DFT results

the gas-phase ion-pair formation e⁻ + SiF2(OSiH3) → SiF(OSiH3)⁺ + F⁻ + e⁻ | CCSD(T)//ωB97X-D3(BJ) (remark: not checked against measurements) | minimum energy thermochemically required for the reaction at 0 K: 10.74 eV
reaction HMe-amd* → Me-amd* + H* on Co/Si-terminated CoSi(100), HMe-amd: N,N'-dimethylacetamidine, Me-amd: N,N'-dimethylacetamidinate | rev-vdW-DF2 (remark: not checked against measurements) | reaction energy with each species adsorbed separately: -0.46 eV
cubic Al (aluminium) in Fm-3m, cubic, W_Al at the (111) CTB, relative to its site in the bulk | r²SCAN (VASP) (remark: not checked against measurements; the reference site may not be converged) | relative energy of the site with local hexagonal stacking at a distance of 0.0 Å from the middle of the fault: -0.066 eV | relative energy of the site with local cubic stacking at a distance of 2.3 Å from the middle of the fault: 0.204 eV | relative energy of the site with local cubic stacking at a distance of 4.6 Å from the middle of the fault: 0.041 eV | relative energy of the site with local cubic stacking at a distance of 6.9 Å from the middle of the fault: 0.068 eV
fluorine substituting for oxygen in amorphous indium zinc oxide with In:Zn = 2:1, at an O site originally bonded to Zn at 1.98 Å, In at 2.12 Å, In at 2.12 Å, In at 2.59 Å, Fermi level at the conduction band minimum, against ½F2 and ½O2 | r²SCAN (remark: a learned potential made the glass; not checked against measurements; one site in one model) | ΔEf (charge +1): -1.77 eV
bare NiSi(010), in the setting Pnma, whose b is the shortest axis, C atom (in CH3; bonded to 3 H, and to Si of the surface) of reacted ZnMe2 (split into CH3Zn (on Ni and Si) and CH3 (on Si)), coverage 0.89 per nm² | r²SCAN on r²SCAN+rVV10 geometries (remark: the thin slab distorts; the surface is metastable, as it has a lower form; other products may be lower) | ground-state q_Bader(C): -0.70 e | QTAIM charge of C in the presence of the core hole, including the hole's charge: -1.41 e | number of electrons gained by the adsorbate on core-hole formation from Bader analysis, which overestimates the charge transfer: 0.46
pair of neutral He and Pb atoms in vacuum, lowest electronic state found, classical scattering by the repulsive part of the potential, by centre-of-mass energy | scalar-relativistic PBE0 (remark: not checked against measurements) | MTCS at 100 eV: 1.97 Å² | MTCS at 300 eV: 1.01 Å² | MTCS at 1000 eV: 0.429 Å² | MTCS at 3000 eV: 0.170 Å²
formation of the SiH2⁺/O⁻ ion pair in electron collisions with free Si(O)H2 molecules | r²SCAN-D4//ωB97X-D3(BJ) (remark: not checked against measurements) | minimum energy thermochemically required for the reaction at 0 K: 13.82 eV
hydroxylated HfO2 (monoclinic) (-111), 2.3 terminal + 2.3 bridging OH/nm^2, reaction O-H* + O-Hf(NEt2)3* → (O)2Hf(NEt2)2* + HNEt2 (later ligand exchange; following O-H* + Hf(NEt2)4 → O-Hf(NEt2)3* + HNEt2; the grafted Hf is bonded to two O of the surface), 1.31 nm² cell | r²SCAN+rVV10 | ZPE correction to Ea: -0.13 eV | zero-point correction to ΔE_rxn, to the separated products: 0.02 eV
amorphous ternary oxide containing indium and gallium in a mole ratio of 3 to 1, In atom (bonded to 5 O; 3.41 Å from the defect) at an O vacancy (charge +2; the missing O was bonded to 1 In and 2 Ga; nearest metals Ga at 2.1 Å, In at 2.3 Å, Ga at 2.8 Å, In at 3.4 Å and Ga at 3.4 Å) | r²SCAN (remark: such values missed their lab check, which had only other elements; a learned potential made the glass; includes a lasting rearrangement of the glass) | ¹¹⁵In quadrupolar coupling constant C_Q: -144 MHz | EFG asymmetry parameter η: 0.69
pseudomorphic V on Pd(110), 2 monolayers | r²SCAN+rVV10 (remark: the slab's magnetism may be an artefact) | vacuum level relative to the Fermi level: 3.90 eV | minimum interatomic distance between the first monolayer and substrate Pd: 2.60 Å | atoms-in-molecules (AIM) charge per atom of the first layer: 0.59 e | unsigned Hirshfeld spin moment per atom in the outermost layer: 2.48 Bohr magnetons | d-band center of the top layer relative to the Fermi level: 0.91 eV
a-Si3N4 with 4.3 NH2/nm² and 4.3 NH/nm², reaction [C2F3O2]* + Mo(CO)6 → [C2F3O2]Mo(CO)5* + CO at a full inhibitor layer of CF3COOH (bound by CF3COOH + NH2* → C2O2F3* + NH3; 3.4 per nm²), less one molecule per cell,, 1.16 nm² cell, gas at 10 Pa | transition-state theory on rev-vdW-DF2//r²SCAN+rVV10 (remark: not checked against measurements; its edge-sharing tetrahedra may be unusually reactive; one patch of a glass that a learned potential made; the slab has a lower form; with estimated vibrations) | common logarithm of the net per-site reaction rate in s⁻¹ at 150 °C, competition from other reactions ignored: -12.1 | common logarithm of the net per-site reaction rate in s⁻¹ at 250 °C, competition from other reactions ignored: -9.8 | common logarithm of the net per-site reaction rate in s⁻¹ at 350 °C, competition from other reactions ignored: -8.1
SiH4* → SiH3* + H* on Mo(110) precovered with 7.1 F/nm², 1.12 nm² cell | optB88-vdW//rev-vdW-DF2 (remark: the same calculation in rev-vdW-DF2 missed its lab check on clean surfaces' barriers; the layer rearranges into a higher form than its reference, and a lower one may exist) | transition-state energy referenced to the vapour-phase reactant: -1.53 eV
α-cristobalite SiO2(101) with 4.9 single silanols per nm², etch step (*O)3Si(SH) + HCl(g) → (*O)3SiCl + H2S(g) (HCl replacing SH), 1.63 nm² cell | r²SCAN+rVV10 | energy of the highest occupied state of the initial slab, referenced to vacuum: -7.30 eV | lowest unoccupied orbital energy of the initial slab on the absolute vacuum scale: -1.63 eV | slab HOMO energy vs. vacuum after reaction, with any gas-phase product removed: -8.12 eV | slab LUMO energy vs. vacuum after reaction, with any gas-phase product removed: -1.50 eV
amorphous ternary oxide containing gallium and zinc in a mole ratio of 1 to 5, Zn atom (bonded to 4 O; 3.53 Å from the defect) at interstitial H (charge -1; as a hydroxyl; nearest metals Zn at 2.3 Å, Zn at 2.4 Å, Ga at 2.5 Å, Zn at 2.5 Å and Zn at 2.6 Å) | HSE06 on r²SCAN geometries (remark: such values missed their lab check; a learned potential made the glass; it may ionize in a larger cell; metals trap two of the electrons, and in HSE06 such forms are almost never as stable as charge +1; includes a lasting rearrangement of the glass) | electric quadrupole interaction constant C_Q(⁶⁷Zn): -16.6 MHz
La_Si in the Mo(110)/a-SiO2/Mo(110) stack with 1.8 excess O per nm², 8.7 Å from the electrode's outer plane at interface 1, in the amorphous SiO2, at a site bonded to 4 O, 8.9×10¹³ per cm² | LAK (remark: one site in one model; includes a wider rearrangement of the stack; a lone defect's would differ; not checked against measurements) | formation energy at the electrode's Fermi level (against double hcp La and Si): 0.76 eV
diamond (carbon), Er substitutional, charge -1, no free-carrier scattering, 1e20 defects/cm³ | r²SCAN + T-matrix and Boltzmann transport (remark: this method missed its lab check on dopants that give free carriers) | mean inverse phonon lifetime at 4 THz from the defect mass difference alone: 19 ns⁻¹ | mean inverse phonon lifetime at 6 THz from the defect mass difference alone: 990 ns⁻¹ | mean inverse phonon lifetime at 8 THz from the defect mass difference alone: 320 ns⁻¹ | mean inverse phonon lifetime at 12 THz from the defect mass difference alone: 80 ns⁻¹ | mean inverse phonon lifetime at 16 THz from the defect mass difference alone: 55 ns⁻¹ | mean inverse phonon lifetime at 24 THz from the defect mass difference alone: 76 ns⁻¹
InGaZnO4 (amorphous, low density, 5.53 g/cm³), O atom (neighbours Ga at 1.85 Å (which has 5 O), Zn at 1.97 Å (5 O), Zn at 1.98 Å (5 O); 2.31 Å from the defect) with the most spin in its sphere at interstitial H (charge 0; as H on metal; nearest metals Zn at 1.8 Å, Zn at 1.8 Å, Zn at 2.8 Å, Ga at 3.1 Å and Ga at 3.1 Å) | HSE06 on r²SCAN geometries (remark: a learned potential made the glass; the structure isn't a minimum in HSE06; this form is never the stable one in HSE06) | ¹⁷O a_iso: -32.0 MHz | smallest-magnitude ¹⁷O A-tensor principal component: 10.0 MHz | ¹⁷O hyperfine principal value (intermediate in magnitude): 11.0 MHz | ¹⁷O hyperfine tensor eigenvalue of greatest magnitude: -117 MHz
the aqueous cleavage of the Nb-O bond of NbO(OH)2-ONbO(OH)2 (a cluster model of Nb2O5) by HF with H3O⁺, 3 further explicit waters, etchant at 1 mol/L, its parts already together, a path on which the metal first binds the new group | ωB97M-V/C-PCM//B3LYP-D4 (remark: this method missed its lab check; the metal has fewer neighbors than in many solids, so may react far more easily than its film; the metal may hold too few waters; ωB97M-V's barriers on metals are below measured ones; forms with a further bridge, which can be much lower, were left out) | ΔG‡ at 25 °C (maximum rise in G from the reactants or any prior minimum): 36.4 kJ/mol | per-bond log10 TST rate (rate in s⁻¹) for 1 M preassociated etchant at T = 25 °C: 6.4
orthorhombic OsY3 in Pnma, orthorhombic, r2SCAN structure, axes c < a < b | LAK | Fermi velocity averaged over the Fermi surface: 2.61 ×10⁵ m/s
RuO on Ru(0001) | rev-vdW-DF2 | net QTAIM charge on the adsorbate: -0.08 e | adsorption-induced work function shift Δφ for a surface area of 1.02 nm² per adsorbate: 0.62 eV | wavenumber of the stiffest harmonic adsorbate mode: 908 cm⁻¹
La-substituted wurtzite AlN (16.7% cation-site substitution), stress-free, one quasi-random Al40La8N48 cell, uniform polarization reversal through the layered hexagonal structure | r²SCAN+rVV10 (remark: this method missed its lab check; real films switch at far lower fields) | ideal coercive field from the steepest point of the switching energy profile, forward: 40.7 MV/cm | backward-switching intrinsic Ec, from the steepest gradient of the energy–polarization path: 36.3 MV/cm
C15 LuRh2 in Fd-3m, r2SCAN structure | LAK + Boltzmann transport with a constant mean free path (remark: not checked against measurements) | orbital MR (B ⊥ I, Bλ = 100 T nm, three-axis average): 2.6 % | orbital MR (B ⊥ I, Bλ = 1000 T nm, three-axis average): 62 % | three-axis-averaged longitudinal orbital magnetoresistance at Bλ = 100 T·nm: 0.86 % | three-axis-averaged longitudinal orbital magnetoresistance at Bλ = 1000 T·nm: 14 %
gas-phase reaction SnCl3(NC4H8) → SnCl3 + NC4H8, NC4H8: pyrrolidino | ωB97M-V//PBE0-D3(BJ) (remark: not checked against measurements) | ΔH_diss(298 K) of the bond: 238.7 kJ/mol | reaction Gibbs free energy at 298 K and 1 bar: 184 kJ/mol | reaction Gibbs free energy at 500 K and 1 bar: 144 kJ/mol | reaction Gibbs free energy at 700 K and 1 bar: 104 kJ/mol
the gas-phase dissociation Si(OMe)3(OiPr)⁺ → Si(OMe)2(OiPr)⁺ + OCH3 | ωB97M-V//ωB97X-D3(BJ) (remark: not checked against measurements) | E_diss at 0 K: 1.85 eV